Ir(111) with one fcc-bound O atom per four top-layer Ir atoms (2×2 periodicity), surface Ir atom (bonded to 9 Ir, and to C of the adsorbate; 1.1 Å below the adsorbate-free surface's top heavy atom) beside reacted COS (split into CO (on Ir) and S (on Ir)), adsorbed at a surface density of 0.98 × 10¹⁴ per cm²; r2SCAN on r2SCAN+rVV10 geometries (remark: other products may be lower); Q_Bader of Ir (ground state): 0.10 e; Bader charge on core-ionised Ir, counting the hole's positive charge: -0.06 e